[r2SCAN meta-GGA] NaSrCu [#63]: magnetic moment per atom = 0.0 μ_B/atom
[r2SCAN+rVV10] Nd2O2(CO3) [#63] (remark: 4f moments left out): magnetic moment per atom = 0.0 μ_B/atom
[HSE06 hybrid DFT] phenakite-type BeP2N4: magnetic moment per atom = 0.0 μ_B/atom
[r2SCAN meta-GGA] Fe3Al2B2 [#65] (remark: the magnetic order is undecided): magnetic moment per atom = 0.0 μ_B/atom
[r2SCAN+rVV10] Y2TeS2 [#71]: magnetic moment per atom = 0.0 μ_B/atom
[r2SCAN+rVV10] TiTa6Mo5 [Cmmm] (remark: the magnetic order is undecided): magnetic moment per atom = 0.0 μ_B/atom
[r2SCAN+rVV10] InTaSe2 [P-6m2]: magnetic moment per atom = 0.0 μ_B/atom
[r2SCAN+rVV10] Sn3SbTe2 [Immm]: magnetic moment per atom = 0.0 μ_B/atom
[r2SCAN meta-GGA] Cs2Li2GeO4 [#2]: magnetic moment per atom = 0.0 μ_B/atom
[r2SCAN meta-GGA] MnPd6Zn5 [Cmmm]: magnetic moment per atom = 0.0 μ_B/atom
[HSE06 hybrid DFT] Al7BN8 [#8]: magnetic moment per atom = 0.0 μ_B/atom
[r2SCAN+U] Co(IO3)2 [P21] (remark: the magnetic order is undecided): magnetic moment per atom = 0.3 μ_B/atom
[r2SCAN+rVV10] FeCo5Ga2 [#123]: magnetic moment per atom = 1.4 μ_B/atom
[DFT-LDA] U2Co2In [#127]: magnetic moment per atom = 0.0 μ_B/atom
[r2SCAN meta-GGA] ordered Hf0.25Ti0.75C [#166]: magnetic moment per atom = 0.0 μ_B/atom
[HSE06 hybrid DFT] GaAl2P3 [Cc]: magnetic moment per atom = 0.0 μ_B/atom